Simulation summary

- ZnTi5 [P-6m2], on the lattice of MgTi5: HSE06 hybrid DFT N(E) within ~0.2 eV of EF 0.490 states/eV per atom
- lanthanum oxyselenide [I4/mmm], -0.5% biaxial strain in the (001) plane: DD-RSH-CAM theoretical bandgap 3.85 eV
- LiZrNO [Pmmn], on the lattice of LiTiNO: DFT-LDA (remark: doubtful: a control may not isolate what it is meant to, or may not be quite as described) theoretical direct gap Eg,dir 0.700 eV
- La3As2Se [Immm], on the lattice of La3As2S: HSE06 hybrid DFT N(E) within ~0.2 eV of EF 0.238 states/eV per atom
- CaHOF [R3m]: HSE06 hybrid DFT theoretical direct gap Eg,dir 6.758 eV
- Zn3HgSe4 [Cm]: PET-OMat-S+D3(BJ) (machine-learned potential) Voigt–Reuss–Hill shear modulus 21.91 GPa, Young's modulus E in the Hill approximation 58.34 GPa, highest Gamma-point phonon wavenumber of the calculated cell 218.4 cm^-1, mixing enthalpy with respect to P63mc ZnSe and P63mc HgSe 18.95 meV per atom, Poisson's ratio from the Hill-averaged bulk and shear moduli 0.331, polycrystalline P-wave velocity 3.774 km/s
- In4AlGaP4Sb2 [P1]: MACE-MPA-0 (machine-learned potential) Debye characteristic temperature from elastic data 265.2 K
- ZnCd3Se2Te2 [Amm2]: PET-MAD-S 1.6 (machine-learned potential) Voigt–Reuss–Hill shear modulus 16.31 GPa, Young's modulus E in the Hill approximation 43.53 GPa, Poisson's ratio from the Hill-averaged bulk and shear moduli 0.335, polycrystalline P-wave velocity 3.424 km/s, isotropic aggregate VS 1.708 km/s, Debye characteristic temperature from elastic data 183.0 K